H absorbed interstitially just beneath the NiSi(010) surface with Ni/Si termination (b shortest, c longest (b < a < c), H layer of 10.4 nm⁻², 6 per cell, least tightly bound atom in the most stable site at depth ≤ 2.15 Å, with the others still on the surface) was studied in rev-vdW-DF2, where its vertical offset of H above the highest atoms of the clean substrate equals -1.72 Å, its shortest H–Ni distance equals 1.63 Å, its shortest H–Si distance equals 2.04 Å, its r(H···H) to the closest other H in the layer equals 3.82 Å and its net charge on hydrogen (Bader partitioning) equals -0.16 e.